DFT results

compound & space group & case & functional & remark & result \\
\hline
LiZn$_2$GaO$_4$ & I$\bar{4}$2m & neutral Li antisite on the Zn site (LiZn), vs. pure elements, 32 atoms/cell & HSE06 & doubtful: it includes the strain energy of another functional's geometry & formation energy 1.94 eV \\
SrZnC$_2$O$_6$ & R$\bar{3}$ & - & PBEsol & - & bulk modulus 93 GPa \\
Ru$_6$CoAg & P4/mmm & Zn at the Ag position (ZnAg), on 1 of 4 sublattice sites & mBEEF & doubtful: it includes the strain energy of another functional's geometry & substitution energy -1.32 eV \\
ordered Hf$_{0.6}$Ti$_{0.4}$S$_2$ & C2/m & 2D form, 1-layer-thick film & r2SCAN+D3(BJ) & - & electron affinity 5.67 eV \\
ordered Hf$_{0.5}$Ti$_{0.5}$NiGe$_2$ & P4mm & neutral native Ti interstitial (Ti$_{\mathrm{i}}$), 32-atom supercell & PBEsol+DMFT & - & largest lasting moment of a d shell in the paramagnet 0.156 μB; largest instantaneous moment of a d shell 1.655 μB \\
Y2NiGe & - & (010) film, about 8 Å thick (on the ordered crystal's own axes) & PBEsol & - & work function 3.33 eV \\
InGa$_6$P$_7$ & Imm2 & neutral native P interstitial (P$_{\mathrm{i}}$), 28-atom supercell & HSE06 & - & calculated widest gap near the Fermi level 0.299 eV; calculated gap between filled and empty levels 0.000 eV \\
Mg$_4$In$_4$Sn & I4/mmm & neutral native Mg interstitial (Mg$_{\mathrm{i}}$), 27-atom supercell & HSE12s & - & density of states within about 0.4 eV of the Fermi level 0.339 states/eV per atom \\